We ran HISS on O vacancy with added Se near the amorphous SiO2/amorphous InGaZnO4 interface (model 2) (z = 0.5 Å into amorphous InGaZnO4, with z = 0 at interface 1) (remark: one site in one model; includes a wider rearrangement of the stack; a lower structure may be missing; not checked against measurements) and found that its dissociation energy for release of a free Se atom, defect charge q = +2 in both initial and final states is 1.93 eV, its dissociation energy for release of a free Se atom, E_F = E_VBM of a-InGaZnO4 is 1.93 eV and its binding energy E_b referenced to an isolated Se atom, positive for a bound state, for the Fermi level at the middle of the amorphous InGaZnO4 band gap is 1.93 eV. When the reaction SiH2Cl2(g) → SiH2Cl* + Cl* (dissociative adsorption) at two neighbouring top atoms (bare Si and bare Si) on otherwise H-covered 4H-SiC(0001) (0.98 nm² cell) is calculated with r²SCAN+rVV10 (remark: this method missed its lab check on barriers; a spin crossing wasn't calculated; its electronic state is in doubt), the activation energy from the adsorbed state is 0.14 eV, the saddle-point energy relative to the separated reactants is -0.15 eV, the reverse activation energy is 2.88 eV and the E_a,overall (largest energy increase from any state to a later one) is 0.14 eV. We ran r²SCAN on an H atom (of a hydroxyl; nearest O at 0.988 and 1.81 Å; its O has In at 2.06 Å (which has 5 O), In at 2.10 Å (6 O)) at interstitial H (charge +1; as a hydroxyl; nearest metals In at 2.6 Å, In at 2.6 Å, Ga at 2.8 Å, Zn at 3.1 Å and In at 3.1 Å) in amorphous InGaZnO4 of low density (5.53 g/cm³) (remark: such values missed their lab check, which had only other elements; a learned potential made the glass; includes a lasting rearrangement of the glass) and found that its ²H C_Q is 0.224 MHz and its quadrupolar asymmetry is 0.07. We ran PBEsol on HSE06 geometries on a B-for-Mg substitution in MgO (magnesia) (charge 0, spin 1/2, about C3v symmetry, nucleus: O with 5 Mg at 1.96 to 2.06 Å, 2.76 Å from the atom with the most spin, mean of 3 alike) and found that its ¹⁷O isotropic hyperfine coupling constant is -45.9 MHz, its A_dip(¹⁷O) (A∥ = A_iso + 2A_dip) is -4.16 MHz, its e²qQ/h for ¹⁷O is 1.26 MHz and its integrated spin magnetization in the atom's Voronoi volume is 0.040 electrons. When the breaking of the Si-Si bond in SiH2-SiH2 by HF2⁻ in water (amorphous silicon modeled as the ring SiH2(SiH2)3) (plus 3 explicit H2O, etchant conc. 1 M, proceeding associatively) is calculated with DLPNO-CCSD(T)/CBS//B3LYP-D4 plus ωB97M-V/SMD solvation (remark: this method missed its lab check), the free energy of activation ΔG_act (25 °C, max. rise from reactants or any prior minimum) is 63.8 kJ/mol and the base-10 logarithm of the per-bond Eyring rate in s⁻¹ at 25 °C and an etchant concentration of 1 mol L⁻¹ is 1.6. When Al on Hf's site in monoclinic HfO2 (space group P21/c) (charge +1, spin 1, about C1 symmetry, nucleus: O with 3 Hf at 2.05 to 2.15 Å, 4.65 Å from the atom with the most spin) is calculated with DD-PBE0 on HSE06 geometries (remark: a lower, rearranged state exists; the sign means little, as η is near 1), the e²qQ/h for ¹⁷O is -0.87 MHz. When an O2 molecule at an interstitial site in amorphous InGaZnO with an In:Ga:Zn ratio of 3:1:1 (E_F = E_CBM, with respect to O2(g), site bordering a void, geometry at charge 0: spin-triplet O2, both O atoms without metal bonds) is calculated with DD-PBE0 (remark: a learned potential made the glass; not checked against measurements, and a related check on crystals missed; without dispersion; one site in one model; includes a lasting rearrangement of the glass), the charged-state formation energy (q = -1) is 0.49 eV and the charged-state formation energy (q = -2) is -0.27 eV. We ran HSE on C interstitial inside the layer of free-standing monolayer 1T-PtSe2 (remark: the same atoms are lower as another defect; a hybrid suits the metal reservoir poorly; not checked against measurements) and found that its formation energy when neutral (from graphite) is 4.04 eV.